Computed values

Compound  Space group  Method  Result
calcium yttrium sulfide (Ca3Y4S8)  C2/m, No. 12  DFT (r2SCAN)  elastic constant (C46) -0.2 GPa
ordered HfGa0.5Al0.5  P2_1/m, No. 11  DFT (r2SCAN)  states at the Fermi level 0.52 per eV per atom